| crystal | symmetry | case | functional | result |
|---|---|---|---|---|
| Ta2YLaO8 | P2 | under uniaxial strain of -0.8% in the [001] direction | PBEsol | longest Y bond length in the first coordination shell 2.573 Å; strain averaged over the two transverse directions 0.279 % |
| YScAlN3 | C2/m | +1.2% uniaxial strain along [001] | PBE | longest Y bond length in the first coordination shell 2.422 Å; strain averaged over the two transverse directions -0.405 % |
| YSc2InN4 | P2/m | +1.2% biaxial strain in the (001) plane | r2SCAN | longest Y bond length in the first coordination shell 2.396 Å; ε⊥ (normal to the (001) plane) -0.563 % |
| YAlO3 | Pnma | +2% uniaxial strain along [001] | PBEsol | longest Y bond length in the first coordination shell 2.586 Å; strain averaged over the two transverse directions -0.570 % |
| InYN2 | C2/m | under uniaxial strain of +2% in the [100] direction | PBEsol | longest Y bond length in the first coordination shell 2.446 Å; strain averaged over the two transverse directions -0.466 % |